First-principles data

| crystal | space group | case | functional | remark | result | experiment |
|---|---|---|---|---|---|---|
| HfTiRu2 | Fm-3m | - | GGA-PBEsol | - | DOS near EF (about ±0.2 eV) 0.217 states/eV per atom | - |
| Ba3SnS4 | Pmm2 | at 2 GPa | r²SCAN | - | density 4.704 g/cm³; mean nearest-neighbour (NN) spacing 2.904 Å; distance from tin to the closest atom in its first coordination shell 2.597 Å; longest Sn bond length in the first coordination shell 2.784 Å; relative change in volume ΔV/V0 -7.399 % | - |
| Co3Sr2O5 | #71 | - | GGA-PBEsol | doubtful | c-axis lattice parameter 17.85 Å | - |
| AgIr2Ru | #156 | - | HSE | - | c13 144.7 GPa; c33 389.9 GPa; c44 50.53 GPa; ν_VRH 0.337; longitudinal wave speed cL in a polycrystal 4.740 km s⁻¹; polycrystalline transverse sound velocity 2.351 km s⁻¹ | - |
| Ge3N2O3 | #63 | - | GGA-PBEsol | - | volume per atom 10.7 Å^3/atom | - |
| CdCu2GeSe3Te | #8 | ε_[010] = +0.5%, uniaxial | DFT-LDA | - | computed band gap Eg 0.00 eV | - |
| HfLu2MgO6 | #148 | - | GGA-PBEsol | - | wavenumber of the lowest-lying optical phonon at the Brillouin zone centre (negative if imaginary) 109.3 cm-1; average ε∞ 4.171; average κL at room temperature 7.358 W/(m·K); lattice thermal conductivity perpendicular to the c axis at room temperature 9.202 W/(m·K); lattice thermal conductivity in the c direction at room temperature 3.671 W/(m·K); directionally averaged lattice thermal conductivity at room temperature without isotope scattering 7.366 W/(m·K) | - |
| Al3CuNi2 | #65 | at a pressure of 10 GPa | r²SCAN | - | longest Al bond length in the first coordination shell 2.861 Å; relative change in volume ΔV/V0 -5.288 % | - |
| MoSc2C2 | #15 | - | GGA-PBEsol | - | ΔEf -0.54 eV/atom | - |
| FeTiB2 | #38 | - | SevenNet-l3i5 (machine-learned potential) | - | arithmetic mean of the Voigt and Reuss shear moduli 113.2 GPa; E_Hill 288.9 GPa; ν_VRH 0.276; longitudinal wave speed cL in a polycrystal 8.051 km s⁻¹; polycrystalline transverse sound velocity 4.480 km s⁻¹; ΘD (elastic) 708.3 K | - |
| SnAu2MgSe3Te | #8 | - | GGA-PBEsol | - | wavenumber of the lowest-lying optical phonon at the Brillouin zone centre (negative if imaginary) -42.04 cm-1 | - |
| ThCdK2Te2S2 | #10 | - | HSE | doubtful: it includes the strain energy of another functional's geometry | ΔEf -1.35 eV/atom | - |
| RuNb | #63 | - | MACE-MPA-0 (machine-learned potential) | - | ΔEf -0.14 eV/atom | - |
| Zr4PtCu | I422 | - | DFT-LDA | - | ΔEf -0.48 eV/atom | - |
| Al3Cu2PtZr3 | #189 | - | MACE-MPA-0 (machine-learned potential) | - | B0 115 GPa | - |
| Al6Cu2NiCoIr2 | #107 | - | HSE | - | computed band gap Eg 0.00 eV | - |
| MoW2Ta2 | #12 | - | GGA-PBEsol | - | wavenumber of the lowest-lying optical phonon at the Brillouin zone centre (negative if imaginary) 118.8 cm-1 | - |
| zinc aluminate spinel | - | ε_[110] = -1.5%, uniaxial | HSE06+BSE | - | n_BSE(589 nm) 1.831 | unstrained ZnAl2O4 (spinel, Fd-3m): refractive index 1.805 (at 589 nm) |
| WSn3S6Se2 | #156 | - | rVV10 | - | wavenumber of the lowest-lying optical phonon at the Brillouin zone centre (negative if imaginary) 14.93 cm-1 | - |
| Rh3Ga | P63/mmc | - | DFT-LDA | - | ΔEf -0.29 eV/atom | - |
| AuInI4 | I-4 | - | r²SCAN | without LO-TO splitting | ω_max(Γ) 174 cm-1 | - |
| Al2Zr6P | #189 | - | AM05 | - | DOS near EF (about ±0.2 eV) 1.042 states/eV per atom | - |
| Mg4BeSSe4 | #160 | - | PET-OMat-S (machine-learned potential) | - | arithmetic mean of the Voigt and Reuss shear moduli 17.96 GPa; E_Hill 48.08 GPa; c11 75.18 GPa; c12 36.53 GPa; c13 32.31 GPa; c33 97.10 GPa | - |
| Ac3K2CsTe6 | #12 | - | r²SCAN | - | harmonic average of the effective mass of holes over crystal directions 0.526 mₑ; largest normal-mode wavenumber at the simulation cell's Brillouin-zone center 122.8 cm-1; ΔE_mix vs. R-3m CsAcTe2 and R-3m KAcTe2 11.75 meV/atom | - |
| GaAl4As2Bi3 | #119 | - | PBE0 | - | computed direct gap Eg,dir 1.181 eV | - |
| WAu4 | R-3m | - | AM05 | - | volume per atom 16.5 Å^3/atom | - |
| sodium phosphide | #191 | - | HSE | - | computed band gap Eg 0.82 eV | - |
| Ni4SeO3 | #121 | - | GGA-PBEsol | - | volume per atom 11.5 Å^3/atom | - |
| CuSr2O4 | #139 | - | RPA@r2SCAN | - | ΔEf -1.97 eV/atom | - |
| SnAgCa2 | #225 | - | vdW-DF-cx | - | volume per atom 25.9 Å^3/atom | - |
| MnZr3O | #221 | - | GGA-PBEsol | without LO-TO splitting | ω_max(Γ) 556 cm-1 | - |
| YCsSTe | #160 | - | vdW-DF-cx | - | volume per atom 32.7 Å^3/atom | - |